According to r2SCAN, Hf$_{3}$N$_{4}$ [C2/m] ((001) plane strained biaxially by -1.5%) has a lattice parameter a of 10.42 Å, a length of lattice vector b of 3.153 Å, a cell length c of 5.676 Å, a mass per unit volume of 10.92 g/cm3, a mean NN distance of 2.141 Å and a minimum distance from N to its nearest neighbors of 2.104 Å. Experimentally, unstrained Hf3N4 (cubic (c-Hf3N4), I-43d) has a density of 13.06 g/cm³.